First-principles data

r2SCAN predicts that ZrTiPt₂Si₂ (No. 115) has a softest optical mode frequency at q = 0 (negative if unstable) of 105.3 cm-1, an average electronic part of the relative permittivity of 15.76 and an isotropically averaged refractive index n(λ → ∞) of 3.970.
HSE06 gives CaCu₂GeS₄ (No. 23) (remark: doubtful) a directionally averaged hole effective mass (harmonic mean) of 0.815 m_e.
HSE06 gives CaInO₆I (No. 149) a calculated direct band gap of 4.385 eV.
LDA predicts that Ca2La2O2S3 (C2/m) has a ΔEf of -2.78 eV atom⁻¹.
r2SCAN predicts that PdCu₂ (No. 12) (uniaxial [100] strain of +2.4%, laterally clamped) has a density of states N(E) averaged over approximately EF ± 0.2 eV of 0.321 states/eV per atom, a strain energy of 5.188 meV/atom and a σ (uniaxial, tension positive) of 5.239 GPa.
PBEsol predicts that Mo₂H (No. 141) has a C33 of 420.8 GPa, a C44 of 60.19 GPa, a VRH Poisson's ratio of 0.366, a longitudinal sound speed in the polycrystalline material of 6.115 km/s, an isotropic aggregate VS of 2.815 km/s and a Debye temperature from elastic constants of 424.7 K.
MACE-MPA-0 (machine-learned potential) gives LaIrGa₃ (No. 107) a softest optical mode frequency at q = 0 (negative if unstable) of 67.04 cm-1.
optB88-vdW predicts that MgRuAs (No. 189) has a ΔEf of -0.35 eV atom⁻¹.
HSE03 predicts that ScZr₃Sn₂ (No. 115) has a density of states N(E) averaged over approximately EF ± 0.2 eV of 0.749 states/eV per atom.
HSE06 gives Pb₃MgS₄ (No. 38) a calculated direct band gap of 1.522 eV.
r2SCAN predicts that La₂GaAl₂Ge (No. 187) ((0001)-plane biaxial strain: -0.5%) has a lattice parameter a of 4.298 Å, a cell parameter along the c axis of 8.993 Å, a ρ of 5.473 g cm⁻³, a mean nearest-neighbor separation of 2.769 Å, a minimum distance from Ga to its nearest neighbors of 2.481 Å and a distance from Ga to its farthest first-shell neighbor of 2.481 Å.
PBEsol gives Fe₆Co₄NiPd (No. 12) a ρ of 8.951 g cm⁻³, a mean nearest-neighbor separation of 2.434 Å, a lattice parameter a of 7.624 Å, a lattice parameter b of 6.291 Å, a cell parameter along the c axis of 6.003 Å and an angle β between the conventional lattice vectors a and c of 108.5 °.